With MS0, we obtain for CuW3 in Immm (remark: doubtful: it includes the strain energy of another functional's geometry) an energy of formation of 0.35 eV/atom.
With r2SCAN+rVV10, we obtain for RhNi in I4_1/amd (remark: doubtful: it includes the strain energy of another functional's geometry) an energy of formation of 0.05 eV/atom.